Computed values

A (010) slab of Ga2Ti2O7 (P21/c) (14.7 Å film) was studied in WC, where its valence band maximum below the vacuum level equals 7.1 eV.
Ti3Ni13 (P-6m2) was studied in DFT (PBEsol), where its density of electronic states g(E) within roughly 0.4 eV on either side of the Fermi level equals 1.074 states/eV per atom, its spin polarization around the Fermi energy equals -22.49 %, its G_Hill equals 94.03 GPa, its Hill Young's modulus EH equals 246.5 GPa, its second-order elastic constant C11 equals 353.6 GPa and its second-order elastic constant C12 equals 163.3 GPa.
A (110) slab of NaAlSe2 (I-42d) (11.7 Å film) was studied in DFT (r2SCAN), where its theoretical Eg^dir equals 3.364 eV.
A sheet of WReS2Se2 (Cm) (2 layers) was studied in DFT-LDA, where its density of electronic states g(E) within roughly 0.2 eV on either side of the Fermi level equals 0.402 states/eV per atom.
Within HISS, ZrTi3B2 (Cm) is found to have a density of electronic states g(E) within roughly 0.4 eV on either side of the Fermi level of 0.454 states/eV per atom and a mixing enthalpy with respect to C2/m Zr2B and C2/m Ti2B of 54.84 meV atom⁻¹.
SrAl2Te4 (P4/nbm) was studied in DFT (PBEsol), where its mean atomic volume equals 32 Å³ per atom.
A neutral Mn vacancy in MnCu3Te4 (P-43m) (32-atom cell) was studied in DFT (r2SCAN), where its density of electronic states g(E) within roughly 0.4 eV on either side of the Fermi level equals 0.625 states/eV per atom, its spin polarization around the Fermi energy equals 14.25 %, its total spin magnetic moment of the cell equals 9.429 Bohr magnetons and its largest on-site spin moment equals 3.924 Bohr magnetons.
Within DFT-LDA, Hf2ZrTiO8 (Imm2) is found to have a mean atomic volume of 12 Å³ per atom.